According to HISS+SOC, InGa3Al2N6 (Cm, #8) has a computed smallest direct gap of 3.794 eV and a hole mass (harmonic mean over directions) of 0.606 m_e. According to r2SCAN, B3N2As (I-4m2) (-2.4% uniaxial strain along [001]) has a computed smallest direct gap of 1.449 eV. At the HSE06 level, In3Ga2AsSb4 (R3m) (-2.25% uniaxial strain along [0001]) shows a computed smallest direct gap of 0.241 eV, an energy relative to the unstrained cell of 4.648 meV/atom and a uniaxial stress, positive in tension of -2.156 GPa. At the HSE06 level, MgZn3SeTe3 (Pmm2) shows a computed smallest direct gap of 2.266 eV. At the HSE06 level, BaIn2S2Se2 (Cccm) shows a computed smallest direct gap of 3.013 eV. At the GW (G₀W₀@HSE06) level, barium zinc oxysulfide (P6_3mc, #186) shows a computed smallest direct gap of 4.242 eV. At the HSE06 level, tin dichloride (C2/m, #12) (under biaxial strain of +1.2% in the (100) plane) shows a computed smallest direct gap of 3.231 eV. Experimentally, unstrained SnCl2 (Pnma) has a band gap of 3.9 eV. At the mTASK level, Ca5OSe4 (I-4m2) shows a computed smallest direct gap of 4.924 eV.